Computed values

hexagonal Ti5Si3 (P63/mcm, #193), Ar_i diffusion by PBEsol on rescaled r²SCAN geometries (remark: not checked against measurements) → diffusion barrier along [001] without ZPE correction 2.08 eV, diffusion barrier along [001] with r2SCAN zero-point correction 2.08 eV
Mo2C (Pbcn), F migration by the interstitial mechanism by RPBE on rescaled r²SCAN geometries (remark: not checked against measurements) → diffusion barrier along [001] without ZPE correction 0.30 eV, diffusion barrier along [001] with r2SCAN zero-point correction 0.29 eV